First-principles data

PBEsol ΔSCF on r2SCAN+rVV10 geometries gives a surface Si atom (bonded to 3 Ge, and to Zr of the adsorbate; 0.2 Å above the adsorbate-free surface's top heavy atom) beside the adsorbed product of the step Si-H* + ZrCp(NMe2)3 → Si-Zr(C5H5)(NMe2)2* + HNMe2 on H-terminated Si₀.₅Ge₀.₅(100)-(2×1) (one H per dimer atom) (adsorbate coverage of 0.82 per nm²) (remark: its lab check passed, but had no case like this; one random arrangement of the alloy; the product may have lower forms) a core-level Si 2p3/2 binding energy (from the vacuum level of the adsorbate-free surface, calibrated to one measured line) of 103.77 eV and a core-level Si 2p3/2 binding-energy shift (relative to the substrate's own line) of -0.31 eV. HSE06 ΔSCF on r2SCAN+rVV10 geometries gives a Si atom (in H6NSi3; bonded to 2 H and N, and to N of the surface; Si-N 1.76 Å, Si-surface N 1.78 Å; one of 2 alike) of reacted trisilylamine (split into H6NSi3 (on N and Si) and 3 × H (on Si)) on pristine (0001) facet of β-phase Si₃N₄ (adsorbate coverage of 0.67 per nm²) (remark: its lab check passed, but had no case like this; the surface is metastable, as it has a lower form; other products may be lower) a core-level Si 2p3/2 binding energy (from the vacuum level of the adsorbate-free surface, calibrated to one measured line) of 107.49 eV and a core-level Si 2p3/2 binding-energy shift (relative to the substrate's own line) of 0.68 eV. PBEsol ΔSCF on r2SCAN+rVV10 geometries predicts that a surface Si atom (bonded to 4 Si, and to O of the adsorbate; level with the adsorbate-free surface's top heavy atom) beside intact adsorbed MeOH on clean Si(111)(2×2), adatom–rest-atom model (adsorbate coverage of 0.65 per nm²) (remark: the real surface's full reconstruction is left out) has a core-level Si 2p3/2 binding energy (from the vacuum level of the adsorbate-free surface, calibrated to one measured line) of 105.25 eV and a core-level Si 2p3/2 binding-energy shift (relative to the substrate's own line) of 1.03 eV. r2SCAN ΔSCF on r2SCAN+rVV10 geometries predicts that a Si atom (bonded to F and 3 C) of intact adsorbed SiMe3F on amorphous HfO2 with 6.7 OH per nm² (coverage 0.84 per nm²) (remark: its lab check passed, but had no case like this; one small patch, and a learned potential made the glass) has a core-level Si 2p3/2 binding energy (from the vacuum level of the adsorbate-free surface, calibrated to one measured line) of 106.60 eV. PBEsol ΔSCF on r2SCAN+rVV10 geometries predicts that a Si atom (in a molecule with no bond to the surface; bonded to 3 O and C) of intact adsorbed Si(nPr)(OMe)3 on α-cristobalite SiO2(101) with 2.4 OSiMe3 and 2.4 OH per nm² (coverage 0.61 per nm²) (remark: its lab check passed, but had no case like this; one of several forms of this termination) has a core-level Si 2p3/2 binding energy (from the vacuum level of the adsorbate-free surface, calibrated to one measured line) of 106.70 eV and a core-level Si 2p3/2 binding-energy shift (relative to the substrate's own line) of -0.88 eV.